ordered AsSbBr1.5Cl1.5I3, atomically thin sheet by revPBE (remark: doubtful) -> electron affinity 3.83 eV
(10-10) wurtzite gallium monophosphide surface, d_slab = 13.4 Å by PBE+D3(BJ) -> electron affinity 3.87 eV; vs expt.: GaP (F-43m): electron affinity = 4 eV (300 K)
(110) H4NBr surface in #215, d_slab = 5.6 Å by PBE+D3 -> electron affinity 1.49 eV
(010) indium(II) telluride surface in #12, d_slab = 4.4 Å by PBEsol -> electron affinity 4.38 eV
(100) aluminum orthoniobate surface in #4, d_slab = 9.7 Å by PBEsol -> electron affinity 4.97 eV
(0001) β-tritin tetranitride surface, d_slab = 6.9 Å by HSE06@PBE -> electron affinity 5.20 eV
(100) Sr2TiSnO6 surface in #87, d_slab = 5.6 Å by PBEsol -> electron affinity 2.12 eV
(110) magnesium carbonate surface in #62, d_slab = 7.0 Å by LDA -> electron affinity 2.99 eV